Calculated properties

| formula | case | method | remark | result |
|---|---|---|---|---|
| methyl-functionalized amorphous SiO2 (model of SiOCH) with 2.8 Si-CH3/nm² and 1.4 OH/nm² | reaction O-H* + SiH3(NSi2H6) → O-SiH2(NSi2H6)* + H2, in-plane cell area 1.45 nm², pressure of the gas 10 Pa | transition-state theory on ωB97M-V//r2SCAN+rVV10 | r2SCAN+rVV10 missed its lab check on sticking probabilities; one patch of a glass that a learned potential made; the slab may have a lower form; with estimated vibrations | log10 of the site-normalized net reaction rate in s⁻¹ at 150 °C, with competing channels neglected -11.6; log10 of the site-normalized net reaction rate in s⁻¹ at 250 °C, with competing channels neglected -9.6; log10 of the site-normalized net reaction rate in s⁻¹ at 350 °C, with competing channels neglected -8.3; log10 of the site-normalized net reaction rate in s⁻¹ at 450 °C, with competing channels neglected -7.3 |
| amorphous Si3N4 with 4.3 NH2 and 4.3 NH per nm², carrying the product of N-H* + Ru(EtCp)(dmpd) → N-Ru(EtCp)* + Hdmpd | reaction Ru(EtCp)* + H2 → RuH(EtCp)* + H* (with that H on an atom that held the fragment), in-plane cell area 1.16 nm², pressure of the gas 10 Pa | transition-state theory on optB88-vdW//r2SCAN+rVV10 | not checked against measurements; a higher saddle may lie on the way; an unconfirmed saddle; from a constrained structure, not a true saddle; includes a rearrangement of the surface; its edge-sharing tetrahedra may be unusually reactive; one patch of a glass that a learned potential made; the precursor's own reaction is doubtful; the product can fall back, so it assumes a further step that takes 1 s; the reference surface relaxed to a lower form; the slab has a lower form | log10 of the site-normalized net reaction rate in s⁻¹ at 150 °C, with competing channels neglected -10.9; log10 of the site-normalized net reaction rate in s⁻¹ at 250 °C, with competing channels neglected -10.9; log10 of the site-normalized net reaction rate in s⁻¹ at 350 °C, with competing channels neglected -10.9; log10 of the site-normalized net reaction rate in s⁻¹ at 450 °C, with competing channels neglected -10.9 |
| bare W(110) surface | reaction Mo(MeCp)(CO)2(NO) → O* + C8H7MoNO2* (Mo(MeCp)(CO)2(NO) = dicarbonyl(methylcyclopentadienyl)(nitrosyl)molybdenum) at a full inhibitor layer of bis(dimethylamino)dimethylsilane (bound by SiMe2(NMe2)2 → SiC4H12N* + C2H6N*; 1.3 per nm²), less one molecule per cell,, in-plane cell area 1.48 nm², pressure of the gas 10 Pa | transition-state theory on r2SCAN+rVV10 | not checked against measurements; an upper limit; with estimated vibrations | log10 of the site-normalized net reaction rate in s⁻¹ at 150 °C, with competing channels neglected 4.2; log10 of the site-normalized net reaction rate in s⁻¹ at 250 °C, with competing channels neglected 4.2; log10 of the site-normalized net reaction rate in s⁻¹ at 350 °C, with competing channels neglected 4.1 |
| bare Ru(0001) surface | reaction Hf(NMe2)4 → Hf(NMe2)3* + NMe2* (Hf(NMe2)4 = tetrakis(dimethylamido)hafnium) at a full inhibitor layer of HCOOH (bound by HCOOH → CHO2* + ½ H2; 7.6 per nm²), less one molecule per cell,, in-plane cell area 1.57 nm², pressure of the gas 10 Pa | transition-state theory on r2SCAN+rVV10 | not checked against measurements; the inhibitors move aside, over an unknown barrier; the product can fall back, so it assumes a further step that takes 1 s; with estimated vibrations | log10 of the site-normalized net reaction rate in s⁻¹ at 150 °C, with competing channels neglected -7.8; log10 of the site-normalized net reaction rate in s⁻¹ at 250 °C, with competing channels neglected -10.1; log10 of the site-normalized net reaction rate in s⁻¹ at 350 °C, with competing channels neglected -11.6 |
| bare Co(0001) surface | reaction Ru(tmm)(CO)3 → C7H5O3Ru* + H* (by C-H scission; Ru(tmm)(CO)3 = tricarbonyl(trimethylenemethane)ruthenium) at a full inhibitor layer of (dimethylamino)trimethylsilane (bound by SiMe3(NMe2) → SiC5H14N* + ½ H2; 2.0 per nm²), in-plane cell area 1.47 nm², pressure of the gas 10 Pa | transition-state theory on rev-vdW-DF2//r2SCAN+rVV10 | not checked against measurements; from a constrained structure, not a true saddle; the inhibitors move aside, over an unknown barrier; the top may be a constrained point on the way into the layer; with estimated vibrations | log10 of the site-normalized net reaction rate in s⁻¹ at 150 °C, with competing channels neglected -4.4; log10 of the site-normalized net reaction rate in s⁻¹ at 250 °C, with competing channels neglected -3.8; log10 of the site-normalized net reaction rate in s⁻¹ at 350 °C, with competing channels neglected -3.5 |
| Cu2O(100) with 5.6×10¹⁴ cm⁻² bridging OH (copper native oxide model) | reaction O-H* + Hf(MeCp)2Me(OMe) → O-Hf(MeCp)2Me* + MeOH (Hf(MeCp)2Me(OMe) = methoxo(methyl)bis(methylcyclopentadienyl)hafnium), in-plane cell area 1.43 nm², pressure of the gas 10 Pa | transition-state theory on HSE06-D3(BJ)//r2SCAN+rVV10 | r2SCAN+rVV10 missed its lab check on sticking probabilities | log10 of the site-normalized net reaction rate in s⁻¹ at 150 °C, with competing channels neglected 3.3; log10 of the site-normalized net reaction rate in s⁻¹ at 250 °C, with competing channels neglected 1.9; log10 of the site-normalized net reaction rate in s⁻¹ at 350 °C, with competing channels neglected 0.9; log10 of the site-normalized net reaction rate in s⁻¹ at 450 °C, with competing channels neglected 0.2 |
| amorphous Ta2O5 with 4.7 OH per nm² | reaction C3H9Si* + H2O → C3H10OSi + H* at a full inhibitor layer of (dimethylamino)trimethylsilane (bound by SiMe3(NMe2) + H* → SiC3H9* + C2H7N; 3.9 per nm²), 1.27 nm² cell, gas at 10 Pa | transition-state theory on ωB97M-V//r2SCAN+rVV10 | r2SCAN+rVV10 missed its lab check on layers' densities and losses; a higher saddle may lie on the way; one patch of a glass that a learned potential made; the loss may only thin the layer; the slab has a lower form; with estimated vibrations | log10 of the site-normalized net reaction rate in s⁻¹ at 150 °C, with competing channels neglected -12.0; log10 of the site-normalized net reaction rate in s⁻¹ at 250 °C, with competing channels neglected -9.4; log10 of the site-normalized net reaction rate in s⁻¹ at 350 °C, with competing channels neglected -7.7; log10 of the site-normalized net reaction rate in s⁻¹ at 450 °C, with competing channels neglected -6.4 |
| bare Mo(110) | reaction HfCp(OMe)3 → Hf(OMe)3* + C5H5* (HfCp(OMe)3 = (cyclopentadienyl)trimethoxohafnium), 1.12 nm² cell, gas at 10 Pa | transition-state theory on optB88-vdW//r2SCAN+rVV10 | r2SCAN+rVV10 missed its lab check on sticking probabilities; crowded by its periodic images; from a constrained structure, not a true saddle; the product can fall back, so it assumes a further step that takes 1 s; with estimated vibrations | log10 of the site-normalized net reaction rate in s⁻¹ at 150 °C, with competing channels neglected 2.1; log10 of the site-normalized net reaction rate in s⁻¹ at 250 °C, with competing channels neglected 2.7; log10 of the site-normalized net reaction rate in s⁻¹ at 350 °C, with competing channels neglected 2.2; log10 of the site-normalized net reaction rate in s⁻¹ at 450 °C, with competing channels neglected 1.8 |
| amorphous HfO2 with 6.7 OH per nm² | reaction [C5H7O2]* + HfCp2Cl2 → Cl* + [C5H7O2]Hf(C5H5)2Cl* (HfCp2Cl2 = dichlorobis(cyclopentadienyl)hafnium) at a full inhibitor layer of acetylacetone (enol) (bound by Hacac + OH* → C5H7O2* + H2O; 3.3 per nm²), 1.19 nm² cell, gas at 10 Pa | transition-state theory on optB88-vdW//r2SCAN+rVV10 | not checked against measurements; from a constrained structure, not a true saddle; one patch of a glass that a learned potential made; the product can fall back, so it assumes a further step that takes 1 s; with estimated vibrations | log10 of the site-normalized net reaction rate in s⁻¹ at 150 °C, with competing channels neglected -15.9; log10 of the site-normalized net reaction rate in s⁻¹ at 250 °C, with competing channels neglected -13.0; log10 of the site-normalized net reaction rate in s⁻¹ at 350 °C, with competing channels neglected -12.3 |
| a-WO3 surface (4.1 OH nm⁻²) representing the native oxide of tungsten | reaction [C2H3O2]* + Hf(NMe2)4 → NMe2* + [C2H3O2]Hf(NMe2)3 (Hf(NMe2)4 = tetrakis(dimethylamido)hafnium) at a full inhibitor layer of acetic acid (bound by AcOH + OH* → C2H3O2* + H2O; 3.4 per nm²), less one molecule per cell,, in-plane cell area 1.46 nm², pressure of the gas 10 Pa | transition-state theory on rev-vdW-DF2//r2SCAN+rVV10 | not checked against measurements; from a constrained structure, not a true saddle; may be too low, as electrons probably enter the slab's coarsely sampled conduction band; one patch of a glass that a learned potential made; with estimated vibrations | log10 of the site-normalized net reaction rate in s⁻¹ at 150 °C, with competing channels neglected -11.8; log10 of the site-normalized net reaction rate in s⁻¹ at 250 °C, with competing channels neglected -10.6; log10 of the site-normalized net reaction rate in s⁻¹ at 350 °C, with competing channels neglected -9.8 |
| bare Cu(111) surface | reaction HfCp(NMe2)3 → C11H22HfN3* + H* (by C-H scission; HfCp(NMe2)3 = (cyclopentadienyl)tris(dimethylamido)hafnium) at a full inhibitor layer of 1-hexyne (bound by BuCCH → C6H9* + ½ H2; 6.1 per nm²), less one molecule per cell,, in-plane cell area 1.48 nm², pressure of the gas 10 Pa | transition-state theory on optB88-vdW//r2SCAN+rVV10 | not checked against measurements; a surface atom is drawn up, over an unknown barrier; from a constrained structure, not a true saddle; the final products' energy is unknown; with estimated vibrations | log10 of the site-normalized net reaction rate in s⁻¹ at 150 °C, with competing channels neglected -28.9; log10 of the site-normalized net reaction rate in s⁻¹ at 250 °C, with competing channels neglected -23.9; log10 of the site-normalized net reaction rate in s⁻¹ at 350 °C, with competing channels neglected -20.5 |
| amorphous Al2O3 surface bearing 7.2 OH groups per nm² | reaction Mo(MeCp)(CO)2(NO) → Mo(MeCp)(CO)(NO)* + CO (Mo(MeCp)(CO)2(NO) = dicarbonyl(methylcyclopentadienyl)(nitrosyl)molybdenum) at a full inhibitor layer of (dimethylamino)trimethylsilane (bound by SiMe3(NMe2) + H* → SiC3H9* + C2H7N; 2.7 per nm²), in-plane cell area 1.11 nm², pressure of the gas 10 Pa | transition-state theory on rev-vdW-DF2//r2SCAN+rVV10 | not checked against measurements; an unconfirmed saddle; one patch of a glass that a learned potential made; the slab has a lower form; with estimated vibrations | log10 of the site-normalized net reaction rate in s⁻¹ at 150 °C, with competing channels neglected -30.2; log10 of the site-normalized net reaction rate in s⁻¹ at 250 °C, with competing channels neglected -24.9; log10 of the site-normalized net reaction rate in s⁻¹ at 350 °C, with competing channels neglected -21.3 |